First-principles data

amorphous SiO2 with 4.1×10¹⁴ OH/cm², HfCl4 adsorbed on a full inhibitor layer of bis(dimethylamino)dimethylsilane (bound by SiMe2(NMe2)2 + H* → SiC4H12N* + C2H7N; 2.1 per nm²), 1.45 nm² supercell, gas pressure 10 Pa; transition-state theory on rev-vdW-DF2//r2SCAN+rVV10 (remark: not checked against measurements; one patch of a glass that a learned potential made; the slab has a lower form; with estimated vibrations); log10 of the equilibrium site occupancy (fraction of sites) by the intact molecule at 250 °C, neglecting reactions: -6.7